Calculated properties

KAlC₂O₆ (R-3) | r2SCAN | cell volume per atom: 11 Å³/atom